First-principles data

When Zr$_{\mathrm{Zn}}$ in Cu2 Ge1 Te4 Zn1 (space group I$\bar{4}$2m) (1 in 4) is calculated with HSE06 (remark: doubtful: it includes the strain energy of another functional's geometry), the substitution energy is 0.27 eV. We ran BEEF-vdW on Fe substituting for Co in Mg2RuCoSb2 (space group C2/c) (1 in 4) (remark: doubtful: it includes the strain energy of another functional's geometry) and found that its substitution energy is 0.43 eV. When Sc$_{\mathrm{Zr}}$ in Ag3 Zr2 (space group I4/mmm) (1 in 10) is calculated with r²SCAN, the substitution energy is -0.25 eV. We ran PET-OMat-S (machine-learned potential) on Ni substituting for Rh in C15 LuRh2 (space group Fd-3m) (1 in 16) and found that its substitution energy is 0.25 eV. When P$_{\mathrm{Si}}$ in Ge1 Si1 (space group P4$_{1}$22) (1 in 32) is calculated with PBEsol (remark: doubtful), the substitution energy is 0.24 eV. When Ga$_{\mathrm{Au}}$ in Au2 Sr3 (space group R$\bar{3}$) (1 in 12) is calculated with PBEsol, the substitution energy is 0.99 eV. We ran vdW-DF3-opt1 on Br$_{\mathrm{I}}$ (site 3 of 3) in GaI$_{2}$ (gallium diiodide) (space group Cm) (1 in 16) (remark: doubtful: it includes the strain energy of another functional's geometry) and found that its substitution energy is -0.36 eV. When Sr$_{\mathrm{Sc}}$ in AlB2-type scandium diboride (space group P6/mmm) (1 in 8) is calculated with HSE06, the substitution energy is 5.12 eV. When Cl$_{\mathrm{S}}$ (site 1 of 5) in S5 Se5 Sn3 Zr2 (space group P1) (1 in 10) is calculated with PET-MAD-S 1.6+D3(BJ) (machine-learned potential), the substitution energy is -1.04 eV. We ran HSE06 on Mg substituting for V in CV2 (space group P-3m1) (1 in 18) (remark: doubtful: it includes the strain energy of another functional's geometry) and found that its substitution energy is 2.60 eV. When Zn$_{\mathrm{Al}}$ in Al1 In1 Zr2 (space group P4/mmm) (1 in 8) is calculated with r2SCAN+SOC, the substitution energy is 0.51 eV. When P substituting for C (next to 3 Ta and 3 V) in TaNbVC2 (space group R3m) (1 in 14) is calculated with PET-OMat-S (machine-learned potential), the substitution energy is 1.24 eV. When In$_{\mathrm{Ti}}$ in lithium niobate-type magnesium titanate (1 in 8) is calculated with PET-OMat-S (machine-learned potential), the substitution energy is 6.17 eV. We ran rVV10 on W$_{\mathrm{Ti}}$ in Cu3Au-type TiIr$_{3}$ (1 in 8) (remark: doubtful: it includes the strain energy of another functional's geometry) and found that its substitution energy is 1.18 eV. We ran LDA on Ni$_{\mathrm{Ru}}$ in Ru1 Ti3 (space group Cmcm) (1 in 8) (remark: doubtful: it includes the strain energy of another functional's geometry) and found that its substitution energy is 0.83 eV. When Ge substituting for Al in Zr6RhAl2 (space group P-62m) (1 in 6) is calculated with mBEEF (remark: doubtful: it includes the strain energy of another functional's geometry), the substitution energy is -0.91 eV. When Mg$_{\mathrm{Au}}$ in fischesserite Ag$_{3}$AuSe$_{2}$ (1 in 4) is calculated with PET-OMAD-S+D3(BJ) (machine-learned potential), the substitution energy is -1.06 eV. We ran HSE06 on Pb$_{\mathrm{Sn}}$ in Sn1 Ti2 Zn1 (space group P4/mmm) (1 in 8) and found that its substitution energy is 0.78 eV. We ran PBEsol+D3(BJ) on Br substituting for N (site 2 of 2) in Mg3N2 (space group Ia-3) (1 in 16) (remark: doubtful: it includes the strain energy of another functional's geometry) and found that its substitution energy is 3.73 eV. We ran optB86b-vdW on Te$_{\mathrm{Se}}$ (site 2 of 5) in S3 Se5 Sn2 Zr2 (space group P3m1) (1 in 20) (remark: doubtful: it includes the strain energy of another functional's geometry) and found that its substitution energy is 0.80 eV. When S substituting for Se in Pd5ZnSe (space group P4/mmm) (1 in 4) is calculated with PET-MAD-S 1.6 (machine-learned potential), the substitution energy is -0.04 eV. When Bi$_{\mathrm{Hf}}$ in Co2 Hf1 Si2 (space group I4/mmm) (1 in 5) is calculated with r²SCAN, the substitution energy is 4.94 eV. When N$_{\mathrm{O}}$ in Cu3 La1 O12 Ru4 (space group Im$\bar{3}$) (1 in 24) is calculated with r²SCAN, the substitution energy is 2.11 eV. When Au$_{\mathrm{Zn}}$ in Al1 Ca1 Zn1 (space group C2/m) (1 in 12) is calculated with LDA (remark: doubtful: it includes the strain energy of another functional's geometry), the substitution energy is -1.22 eV. We ran LDA on Zn$_{\mathrm{Ni}}$ (site 3 of 3) in Ge1 Mn2 Ni5 (space group Pbam) (1 in 20) (remark: doubtful: it includes the strain energy of another functional's geometry) and found that its substitution energy is 0.48 eV. When Cd$_{\mathrm{Al}}$ (4-fold site) in Ca$_{2}$Al$_{2}$O$_{5}$ (dicalcium aluminate) (space group Ima2) (1 in 8) is calculated with r2SCAN+D3(BJ)-ATM, the substitution energy is 7.52 eV. When P$_{\mathrm{N}}$ in La1 N1 Ni1 Si1 (space group P4/nmm) (1 in 8) is calculated with SCAN+rVV10 (remark: doubtful: it includes the strain energy of another functional's geometry), the substitution energy is 1.96 eV. When Cu substituting for Al in fluorite-type PtAl2 (space group Fm-3m) (1 in 16) is calculated with HSE06 (remark: doubtful), the substitution energy is 1.55 eV. We ran PBEsol on Rh$_{\mathrm{Nb}}$ in NbO (niobium monoxide) (space group Pm$\bar{3}$m) (1 in 12) and found that its substitution energy is 2.88 eV. We ran PBEsol on Pt substituting for Ni in Mg2Ni3B (space group R-3m) (1 in 12) and found that its substitution energy is -0.77 eV. We ran PET-OMat-S+D3(BJ) (machine-learned potential) on Ga$_{\mathrm{Sn}}$ (next to 6 S) in S6 Se4 Sn5 (space group Cm) (1 in 10) and found that its substitution energy is 0.42 eV. When Sb$_{\mathrm{Ge}}$ in Ge3 Y5 (space group P6$_{3}$/mcm) (1 in 12) is calculated with HSE06, the substitution energy is -0.42 eV.